We ran r2SCAN on K3W2N5 [I41, #80] and found that its calculated band gap is 2.5 eV.
We ran r2SCAN+U on Mo2O5 [P4/n, #85] and found that its volume is 14 Å³ per atom.
We ran r2SCAN+rVV10 on β-Ag2MoO4 and found that its bulk modulus is 92 GPa.
When CaVSi2O6 [C2/c, #15] is calculated with r2SCAN+U, the density is 3.57 g/cm³ and the energy above competing phases is -10 meV/atom.
We ran r2SCAN on Sc4RuCu3 [P4/mmm, #123] (remark: 56% if the elements aren't told apart) and found that its share of the equilibrium shape on its main form of face is 36 %.
We ran r2SCAN on Na2CuTaSe4(210) surface [P-42m, #111] (remark: perhaps lowered by a distortion) and found that its surface energy is 0.2 J/m².
When Sr7ZrSi6O21 [R-3, #148] is calculated with r2SCAN, the magnetic moment is 0.0 μB per atom.
We ran r2SCAN+rVV10 on KLiO [I4/mmm] and found that its formation energy is -1.5 eV per atom.
We ran r2SCAN+rVV10 on the (110) surface of Mg2CdZnSe4 [I-42m] and found that its surface energy is 0.6 J/m².
We ran r2SCAN on the (01-12) surface of Ba3W2O9 [R-3c] and found that its semilocal electron affinity is 2.30 eV and its semilocal ionisation energy is 6.33 eV.
We ran HSE06 on Cu3SiS4 [Pmn21] and found that its magnetic moment is 0.1 μB per atom.
We ran r2SCAN on SrLa2Rh4Ge3 [P-4m2, #115] and found that its volume is 20 Å³ per atom.
When Co2GaSn [Fm-3m, #225] is calculated with r2SCAN, the calculated band gap is 0.0 eV.
We ran r2SCAN+rVV10 on insoluble anhydrite (CaSO4) and found that its bulk modulus is 73 GPa. When it is measured, the bulk modulus is 54.9 GPa (anhydrite, single crystal, 298 K, adiabatic).
We ran r2SCAN on Ce2Ir12Si7 [P-6, #174] and found that its volume is 15 Å³ per atom.
We ran the study of a defect (r2SCAN+rVV10, against HSE06's band edges) on interstitial nitrogen in MgHg2Cd2Se5 [I-4m2, #119] and found that its defect's formation energy in mid-gap, under the growth that favours it is 3.95 eV and its interstitial's formation energy in mid-gap, from its element is 2.92 eV.
We ran r2SCAN+U on Ba2CoF6 [I4/mmm, #139] and found that its shear modulus is 30 GPa and its Young's modulus is 79 GPa.
When ThP2N4 [C2] is calculated with r2SCAN, the density is 6.80 g/cm³, the energy above competing phases is 232 meV/atom and the cohesive energy is 5.50 eV/atom.
When the (0001) surface of ZrFe3Ge2 [P63/mmc] is calculated with r2SCAN, the surface energy is 1.8 J/m².
We ran the study of adsorption in HSE06 (starting from r2SCAN+rVV10's structures) on the (10-1) surface of InSb2Se3 [C2/m] and found that its adsorption energy of O by HSE06 is 1.01 eV.
When La3CoGe3 [Imm2] is calculated with r2SCAN, the bulk modulus is 67 GPa.
When α-Hg2MoO4 is calculated with r2SCAN+D4, the calculated band gap is 2.0 eV.
When Ti2TaSi6 [C222, #21] is calculated with r2SCAN, the mean energy of a set of vacancies is 2.84 eV.
When Cd2ZnTe2Se(100) surface [Cmc21, #36] is calculated with r2SCAN+rVV10, the surface energy is 0.4 J/m².